Compound & Space group & System & Functional & Largest persistent on-site moment along one axis in the paramagnetic DMFT solution [μ_B] \\
\hline
perovskite YVO$_3$ & Pnma & double counting: following, kelvin: 600 & r2SCAN+DMFT at 600 K, paramagnetic & 1.91 \\